First-principles data

When Al(Fe) in Fe1 Hf4 Pt1 in P4/mcc, #124 (substituted fraction x = 1/4) is calculated with r²SCAN, the near-Fermi-level density of states (DOS, window half-width ≈ 0.4 eV) is 1.066 states/eV per atom.

When V(Y)^{0} in Mg5 Y1 in R32, #155 (24-atom simulation cell) is calculated with optB88-vdW, the near-Fermi-level density of states (DOS, window half-width ≈ 0.4 eV) is 0.631 states/eV per atom.